{"formula": "the gas-phase ligand exchange RhCl(CO)2 + GeH4 → RhH(CO)2 + GeH3Cl", "xc": "r2SCAN-D4//ωB97X-D3(BJ)", "remark": "not checked against measurements", "enthalpy of the singlet transition state for step 1 of 2 relative to the separated reactants at 298 K [kJ/mol]": -73.9}
{"formula": "SiO₂(101) (α-cristobalite, 4.9 single silanols/nm²)", "case": "reaction B-O-H* + AlMe3 → B-O-AlMe2* + CH4 (next cycle's ligand exchange; following O-H* + BCl3 → O-BCl2* + HCl and then O-BCl2* + H2O → O-BCl(OH)* + HCl and then O-BCl(OH)* + H2O → O-B(OH)2* + HCl; the grafted B is bonded to one O of the surface), 1.63 nm² cell", "xc": "HSE06-D3(BJ)//r2SCAN+rVV10", "remark": "not checked against measurements", "reactant E_ad (negative for exothermic adsorption) [eV]": -1.12}
{"formula": "hydroxylated bixbyite In2O3(111), with 3.4 bridging OH per nm²", "case": "C atom (in C2H5O; bonded to 3 H and C) of the adsorbed product of the step OH* + EtOH → OEt* + H2O, coverage 0.56 per nm²", "xc": "HSE06 ΔSCF on r2SCAN+rVV10 geometries", "remark": "not checked against measurements; the product may have lower forms", "carbon 1s core-level binding-energy shift relative to C bonded to 3 H and C in ethanol vapour [eV]": -1.51}
{"formula": "o-HfO₂", "sg": "Pca2₁", "case": "complex of a zirconium atom occupying a hafnium lattice site and a vacant oxygen site, charge -1, spin 1/2, on the O site with 4 Hf at a mean 2.18 Å, about C1 symmetry, nucleus: Hf with 6 O at 2.05 to 2.22 Å, 3.22 Å from the atom with the most spin", "xc": "HSE06", "remark": "the electron may be partly the host's own", "Voronoi spin population of the atom [electrons]": 0.083, "spin-up minus spin-down p occupation in the atom's PAW sphere [electrons]": 0.002, "d-orbital spin population in the atom's PAW sphere [electrons]": 0.053}
{"formula": "Sr/Zr co-doped BaTiO₃ perovskite (4 Sr replacing Ba and 4 Zr replacing Ti per 8 f.u.)", "case": "one quasi-random cell, stress-free", "xc": "PBEsol", "remark": "not checked against measurements", "ΔE_f w.r.t. 0.5 BaTiO₃ + 0.5 SrZrO₃ (both perovskite) [meV per formula unit]": 57.4}
{"formula": "reaction Ir(C2H4)2(acac)* → Ir(C2H4)(acac)* + C2H4* on Ir(211) precovered with 7.7 CO per nm²", "case": "1.82 nm² cell, acac: acetylacetonate", "xc": "harmonic transition-state theory on RPBE//rev-vdW-DF2", "remark": "DFT didn't follow the whole path; may be too fast, as any rise to the separated fragments isn't counted", "log₁₀ of the reaction probability per gas-surface collision at 300 °C, without blocking by the layer": -48.0}
{"formula": "LiIr3", "sg": "Imm2", "case": "averaged over orientations, single crystal with fully diffuse surfaces", "xc": "r2SCAN with spin–orbit coupling + a Boltzmann size-effect model", "remark": "not checked against measurements; its bulk resistivity comes from a calculation that missed its lab check", "ρ(295 K) of a square wire, w = h = 5 nm [μΩ·cm]": 40.3, "ρ(295 K) of a square wire, w = h = 10 nm [μΩ·cm]": 30.2, "ρ(295 K) of a square wire, w = h = 20 nm [μΩ·cm]": 25.2, "ρ(295 K) of a square wire, w = h = 50 nm [μΩ·cm]": 22.4}
{"formula": "amorphous mixed oxide of indium, gallium and zinc in the atomic proportions 1:4:1", "case": "O atom (bonded to 1 In, 1 Ga and 1 Zn; 3.38 Å from the defect) at an O vacancy with one H 2.6 Å away (charge -1; as H on metal; the missing O was bonded to 1 In and 2 Ga; the metals nearest to the vacant site are Ga at 1.4 Å, In at 1.9 Å, Ga at 2.1 Å, Zn at 3.1 Å and Ga at 3.4 Å)", "xc": "r2SCAN", "remark": "such values missed their lab check; a learned potential made the glass; metals trap two of the electrons, and in HSE06 such forms are almost never as stable as charge +1; the sign means little, as η is near 1", "C_Q (e²qQ/h) of ¹⁷O [MHz]": 5.30, "quadrupolar asymmetry parameter η_Q": 0.90}
{"formula": "interstitial oxygen close to the interface of m-HfO₂(001) with amorphous SiO₂", "case": "2.3 Å into the monoclinic HfO2 from interface 2, bonded to 3 Hf at charge 0, bonded to 3 Hf at charge -2", "xc": "HSE06", "remark": "one site in one model; the defect moves or rebonds away from this site; its depth differs with its charge; this method missed its lab check; includes rebonding", "total mass-weighted displacement, 0/-2 [amu^½ Å]": 12.3}
{"formula": "a-Ga-Zn-O (cation ratio Ga:Zn = 1:5)", "case": "O atom (bonded to 1 Ga and 3 Zn; 2.81 Å from the defect) at an O vacancy holding two H (charge 0; as two H on metals; the missing O was bonded to 4 Zn; nearest metals Zn at 2.0 Å, Zn at 2.1 Å, Zn at 2.4 Å, Zn at 2.8 Å and Zn at 2.9 Å)", "xc": "r2SCAN", "remark": "not checked against measurements; a learned potential made the glass; includes a lasting rearrangement of the glass; with the core hole its sign may differ", "initial-state O 1s binding energy relative to the average for oxygen in the defect-free film [eV]": 0.33, "initial-state oxygen 1s core-electron binding energy minus that of the same atom without the defect [eV]": 0.30}
{"formula": "HfSSe (S-Hf-Se from the bottom) on HfS₂ bilayer with both layers on AbC sites", "case": "sites lettered from the bottom, anions in capitals, strained to a common lattice", "xc": "r2SCAN+rVV10", "remark": "not checked against measurements", "E_VBM(Γ) − E_vac (top side) [eV]": -6.074, "contribution of layer 1 from the bottom to the valence band maximum [%]": 0.00, "contribution of layer 2 from the bottom to the valence band maximum [%]": 100, "E_CBM at M w.r.t. the vacuum above the top surface [eV]": -5.127, "proportion of the conduction-band-edge state localised in layer 1 from the bottom [%]": 81, "proportion of the conduction-band-edge state localised in layer 2 from the bottom [%]": 19}
{"formula": "aluminum fluoride AlF₃", "case": "F recoil, α-AlF3 structure, bonded to 2 Al, 176-atom cell at 0 K, kicked along [0.76 0.24 -1 0.91], 28° from pointing at a bonded neighbour, on a line that passes 0.7 Å from the F atom 5.0 Å ahead, one trajectory after a recoil of 46.9 eV", "xc": "RPBE on r2SCAN geometries", "remark": "not checked against measurements", "highest potential energy of any trajectory frame, referenced to the ideal crystal [eV]": 29.74}
{"formula": "O dangling bond (backed by three Hf) with Cl in place of the O near the interface of amorphous HfO2 on monolayer WS2", "case": "1.5 Å into the amorphous HfO2 from interface 2", "xc": "HSE06+D3(BJ)", "remark": "one site in one model; shallow levels aren't counted", "stable net charge for a Fermi energy anywhere between the band edges of the WS₂ monolayer [e]": 0.00}
{"formula": "hydroxylated hexagonal La2O3(0001), with 10.0 OH per nm²", "case": "band of the O-H stretch of weakly hydrogen-bonded OH bonded to three La (the lower in wavenumber of 2 such; one mode per cell) at the reacting site after the step O-HfCl3* + H2O → O-HfCl2(OH)* + HCl (earlier: HfCl4 binds at O-H and loses Cl as HCl), 1.2 nm² cell", "xc": "rev-vdW-DF2", "remark": "not checked against measurements; one of several forms of this termination; the product may have lower forms", "I_IR per cell (E ⊥ surface) [km/mol]": 45}
{"formula": "Cl migration in bulk fcc Rh", "xc": "PBEsol", "remark": "the same calculation in r2SCAN missed its lab check", "substitutional chlorine energy relative to the most stable chlorine state there [eV]": 0.00, "energy of the Cl–vacancy complex on Rh sites above the most stable Cl configuration there [eV]": 0.79, "energy of interstitial or interstitialcy Cl above the most favourable Cl configuration there [eV]": 2.51}
{"formula": "Mn-substituted ZnO in the zinc blende structure, with a Mn cation site fraction of 25%", "case": "stress-free, one quasi-random Zn36Mn12O48 cell", "xc": "r2SCAN+rVV10", "remark": "an electronic state is unsure", "volume per cation [Å^3]": 24.07, "total spin moment of the supercell, FM-initialized [μB]": 60}
{"formula": "O_i point defect near the interface of a-HfO₂ on a-InGaZn₄O₇", "case": "1.0 Å into the amorphous InGaZn4O7 from interface 2, bonded to 2 O at charge +2, bonded to 2 Hf + 1 Zn at charge -2", "xc": "HISS", "remark": "one site in one model; includes a wider rearrangement of the stack; the defect moves or rebonds away from this site; not converged with the cell's size; its depth differs with its charge; the same calculation in HSE06 missed its lab check", "effective correlation energy U_eff at charge state -1 [eV]": -1.36}
{"formula": "amorphous mixed oxide of indium, gallium and zinc in the atomic proportions 2:3:1", "case": "In atom (bonded to 5 O; 3.32 Å from the defect) at interstitial H (charge -1; as H on metal; nearest metals Ga at 1.9 Å, In at 1.9 Å, Ga at 3.0 Å, Ga at 3.2 Å and Ga at 3.3 Å)", "xc": "r2SCAN", "remark": "not checked against measurements; a learned potential made the glass; usually not the lowest form at this charge; without the cell's charged background, about 0.2 eV higher per unit of positive charge; with the core hole its sign may differ", "initial-state In 1s binding energy relative to the average for indium in the defect-free film [eV]": -0.14, "initial-state indium 1s core-electron binding energy minus that of the same atom without the defect [eV]": -0.03}
{"formula": "amorphous In-Zn oxide (In:Zn = 1:2)", "case": "O atom (bonded to 2 In and 2 Zn; 2.77 Å from the defect) at an O vacancy holding one H (charge +1; as H on metal; the missing O was bonded to 2 In and 2 Zn; nearest metals Zn at 1.9 Å, In at 2.1 Å, In at 2.2 Å, Zn at 2.7 Å and Zn at 3.4 Å)", "xc": "HSE06 on r2SCAN geometries", "remark": "such values missed their lab check; a learned potential made the glass; includes a lasting rearrangement of the glass", "C_Q (e²qQ/h) of ¹⁷O [MHz]": 2.75}
{"formula": "fluorine in-diffusion at Mo(100)", "case": "the most weakly bound atom of an adsorbed layer of 10.1 F atoms/nm² (8 per cell), with the others left on the surface, from its most stable site on the surface to that up to 2.15 Å deep", "xc": "RPBE + harmonic transition-state theory on rescaled rev-vdW-DF2 geometries and vibrations", "remark": "not checked against measurements; a lower route may have been missed; the saddle leads to a state with another adatom moved", "log₁₀ rate constant (s⁻¹) at 200 °C": -33.3, "log₁₀ rate constant (s⁻¹) at 300 °C": -25.2, "log₁₀ rate constant (s⁻¹) at 400 °C": -19.6}
{"formula": "a-In-Zn-O (cation ratio In:Zn = 2:1)", "case": "In atom (bonded to 5 O; 2.90 Å from the defect) at interstitial H (charge -1; as a hydroxyl; nearest metals Zn at 2.5 Å, In at 2.6 Å, In at 2.6 Å, Zn at 2.7 Å and In at 2.9 Å)", "xc": "LAK on r2SCAN geometries", "remark": "such values missed their lab check, which had only other elements; a learned potential made the glass; it may ionize in a larger cell; metals trap two of the electrons, and in HSE06 such forms are almost never as stable as charge +1; includes a lasting rearrangement of the glass", "¹¹⁵In nuclear quadrupole coupling constant (C_Q) [MHz]": 64}
{"formula": "interstitial Rh in organosilicate glass (SiCOH) with CH₂ making up a quarter of the inter-silicon bridges", "case": "mean over cells' lowest sites", "xc": "DD-PBE0 on r2SCAN geometries", "remark": "not checked against measurements; the glass is a bond-switching model", "acceptor ionization energy (0/−1) [eV]": 5.80}
{"formula": "Si₃Ge:Sb (P-4m2, [Sb] = 1.9×10²⁰ cm⁻³, 0.521% of Si sites)", "case": "ordered alloy, periodic array of neutral dopants, site beside 2 Si and 2 Ge, at the undoped r2SCAN lattice, site symmetry mm2, no spin-orbit coupling", "xc": "TASK on r2SCAN geometries", "remark": "not checked against measurements; another form is close in energy, and other methods may prefer it", "doped-to-undoped band velocity ratio at the Fermi surface, corrected for supercell band folding": 1, "Fermi-surface spectral weight of the unfolded band [%]": 99, "projection of the band onto Sb atoms at the Fermi surface [%]": 1.5, "replaced-atom character of the undoped band at the Fermi surface [%]": 0.4}
{"formula": "rock salt GaN with Li on 4.17% of the cation sites and Hf on 8.33% of the cation sites", "case": "stress-free, one quasi-random Ga42Hf4Li2N48 cell", "xc": "r2SCAN+rVV10", "mean net Bader charge of Ga [e]": 1.74, "mean net Bader charge of Li [e]": 0.89, "mean net Bader charge of Hf [e]": 2.45, "mean net Bader charge of N [e]": -1.76}